First-principles data

[r2SCAN+rVV10 with HSE06 band edges] MgTe2 (100) (Pa-3) on a BAs (110) (F-43m) substrate: valence offset (film less substrate) = -0.361 eV, conduction offset (film less substrate) = -0.373 eV
[r2SCAN+rVV10 with HSE06 band edges] NaI (110) (Fm-3m) on a BiAlO3 (11-20) (R3c) substrate: valence offset (film less substrate) = 0.987 eV, conduction offset (film less substrate) = 1.78 eV
[r2SCAN+rVV10 with HSE06 band edges] BaMg2As2 (10-11) (P-3m1) on a Cu2CdSiTe4 (001) (I-42m) substrate: valence offset (film less substrate) = 0.233 eV, conduction offset (film less substrate) = 0.667 eV
[r2SCAN+rVV10 with HSE06 band edges] CuAlSe2 (101) (I-42d) on an InGaAs2 (100) (P-4m2) [zincblende (110)] substrate: valence offset (film less substrate) = -0.401 eV, conduction offset (film less substrate) = 1.35 eV
[r2SCAN+rVV10 with HSE06 band edges] P63mc BeO(0001)A on Pnma SnSe(100): valence offset (film less substrate) = -3.82 eV, conduction offset (film less substrate) = 4.80 eV
[r2SCAN+rVV10 with HSE06 band edges] CaO2 (001) (I4/mmm) on a NaInSe2 (11-20) (R-3m) substrate: valence offset (film less substrate) = -0.870 eV, conduction offset (film less substrate) = 2.46 eV
[r2SCAN+rVV10 with HSE06 band edges] RbCl (110) (Fm-3m) on an InTaO4 (110) (P2/c) substrate, coincidence cell 2: valence offset (film less substrate) = 0.0427 eV, conduction offset (film less substrate) = 0.976 eV
[r2SCAN+rVV10 with HSE06 band edges] Bi2O3 (010) (P21/c) on a ZnS (110) (F-43m) substrate: valence offset (film less substrate) = -0.169 eV, conduction offset (film less substrate) = -0.512 eV
[r2SCAN+rVV10 with HSE06 band edges] BiOCl (001) (P4/nmm) on a Ge (110) (Fd-3m) substrate, coincidence cell 2: valence offset (film less substrate) = -3.44 eV, conduction offset (film less substrate) = -0.749 eV
[r2SCAN+rVV10 with HSE06 band edges] P42/nmc ZrO2(001) on Pm-3m PbTiO3(100): valence offset (film less substrate) = -1.69 eV, conduction offset (film less substrate) = 1.30 eV
[r2SCAN+rVV10 with HSE06 band edges] HfS2 (0001) (P-3m1) on an AlSb (110) (F-43m) substrate: valence offset (film less substrate) = -1.46 eV, conduction offset (film less substrate) = -1.16 eV
[r2SCAN+rVV10 with HSE06 band edges] CaF2 (111) (Fm-3m) on a BiVO4 (110) (C2/c) substrate: valence offset (film less substrate) = -2.84 eV, conduction offset (film less substrate) = 3.51 eV
[r2SCAN+rVV10 with HSE06 band edges] RbAgO (100) (I4/mmm) on a MoSe2 (0001) (P63/mmc) substrate: valence offset (film less substrate) = 0.322 eV, conduction offset (film less substrate) = 1.80 eV
[r2SCAN+rVV10 with HSE06 band edges] BaTiO3 (11-20) (R3m) on an InN (11-20) (P63mc) substrate: valence offset (film less substrate) = -2.08 eV, conduction offset (film less substrate) = 0.902 eV
[r2SCAN+rVV10 with HSE06 band edges] BaBr2 (001) (Pnma) on an Al2O3 (11-23) (R-3c) substrate, coincidence cell 4: valence offset (film less substrate) = 0.997 eV, conduction offset (film less substrate) = -2.01 eV
[r2SCAN+rVV10 with HSE06 band edges] Fm-3m Li2S(110) on F-43m InP(100), fit 4: valence offset (film less substrate) = -1.61 eV, conduction offset (film less substrate) = 1.33 eV
[r2SCAN+rVV10 with HSE06 band edges] C2/m AlWO4(20-1) on F-43m GaAs(110): valence offset (film less substrate) = -1.45 eV, conduction offset (film less substrate) = -0.428 eV
[r2SCAN+rVV10 with HSE06 band edges] LaCuOS (001) (P4/nmm) on a Zn2SnO4 (001) (Imma) [spinel (100)] substrate: valence offset (film less substrate) = 1.82 eV, conduction offset (film less substrate) = 1.86 eV
[r2SCAN+rVV10 with HSE06 band edges] Sr2Sn (001) (Pnma) on a Sr2Si (001) (Pnma) substrate: valence offset (film less substrate) = 0.419 eV, conduction offset (film less substrate) = 0.154 eV
[r2SCAN+rVV10 with HSE06 band edges] AlInP2 (100) (P-4m2) [zincblende (110)] on a BaMg2As2 (0001) (P-3m1) substrate: valence offset (film less substrate) = -0.179 eV, conduction offset (film less substrate) = 0.434 eV
[r2SCAN+rVV10 with HSE06 band edges] I4/mmm Ca4As2O(001) on F-43m InP(110): valence offset (film less substrate) = 0.307 eV, conduction offset (film less substrate) = 0.784 eV
[r2SCAN+rVV10 with HSE06 band edges] Sr2Si (100) (Pnma) on an Al2O3 (01-12) (R-3c) substrate: valence offset (film less substrate) = 4.61 eV, conduction offset (film less substrate) = -2.79 eV
[r2SCAN+rVV10 with HSE06 band edges] ZnTe (110) (F-43m) on a BaSnO3 (110) (Pm-3m) substrate, coincidence cell 4: valence offset (film less substrate) = 2.07 eV, conduction offset (film less substrate) = 1.52 eV
[r2SCAN+rVV10 with HSE06 band edges] Pb2ZrTiO6 (100) (I4mm) [perovskite (110)] on a Ge (110) (Fd-3m) substrate, coincidence cell 2: valence offset (film less substrate) = -2.69 eV
[r2SCAN+rVV10 with HSE06 band edges] CaTiO3 (100) (Pnma) on an InAs (110) (F-43m) substrate: valence offset (film less substrate) = -3.20 eV, conduction offset (film less substrate) = 0.438 eV
[r2SCAN+rVV10 with HSE06 band edges] HfS2 (0001) (P-3m1) on a CaZn2As2 (0001) (P-3m1) substrate: valence offset (film less substrate) = -1.51 eV, conduction offset (film less substrate) = -0.875 eV
[r2SCAN+rVV10 with HSE06 band edges] La3TaO7 (001) (Cmcm) on a LaAlO3 (110) (Pm-3m) substrate: valence offset (film less substrate) = 0.578 eV, conduction offset (film less substrate) = 0.637 eV
[r2SCAN+rVV10 with HSE06 band edges] SrN2O6 (110) (Pa-3) on a SnSb2Te4 (0001) (R-3m) substrate: valence offset (film less substrate) = -4.09 eV, conduction offset (film less substrate) = 1.48 eV
[r2SCAN+rVV10 with HSE06 band edges] Cu2ZnGeTe4 (001) (I-4) on a BaSnO3 (100) (Pm-3m) substrate: valence offset (film less substrate) = 2.31 eV, conduction offset (film less substrate) = 0.118 eV
[r2SCAN+rVV10 with HSE06 band edges] AlGaAs2 (100) (P-4m2) [zincblende (110)] on a Pb3O4 (100) (Pbam) substrate: valence offset (film less substrate) = 0.659 eV, conduction offset (film less substrate) = 0.667 eV
[r2SCAN+rVV10 with HSE06 band edges] Fd-3m MgAl2O4(110) on Pm-3m BaSnO3(110), fit 2: valence offset (film less substrate) = -0.475 eV, conduction offset (film less substrate) = 4.21 eV
[r2SCAN+rVV10 with HSE06 band edges] TlInSe2 (110) (I4/mcm) on a CsCuO (110) (Cmcm) substrate: valence offset (film less substrate) = -0.476 eV, conduction offset (film less substrate) = -1.71 eV